At the r2SCAN+rVV10 level, the (110) surface plane of ScHfRu2 (space group Fm-3m) shows a surface formation energy of 2.68 J/m2.
At the r2SCAN meta-GGA level, the (031) surface plane of NbGe (space group Immm) shows a surface formation energy of 1.77 J/m2.
According to r2SCAN meta-GGA, the (010) surface plane of Hf3Nb2B6 (space group Cmmm) has a surface formation energy of 2.74 J/m2.
According to r2SCAN+rVV10, the (110) surface plane of Zn2As2O7 (space group C2/m) has a surface formation energy of 0.64 J/m2.
At the r2SCAN meta-GGA level, the (0001) surface of Cr2AlC MAX phase (space group P63/mmc) shows a surface formation energy of 2.44 J/m2.
At the r2SCAN meta-GGA level, the (20-21) surface plane of Hf3Cu4Ge2 (space group P-62m) shows a surface formation energy of 1.96 J/m2.
At the r2SCAN meta-GGA level, the (501) surface of Ti4Ni4Si7 (space group I4/mmm) (no spin) shows a surface formation energy of 2.02 J/m2.
At the r2SCAN meta-GGA level, the (100) surface plane of BeGeN2 (space group Pna21) shows a surface formation energy of 2.19 J/m2.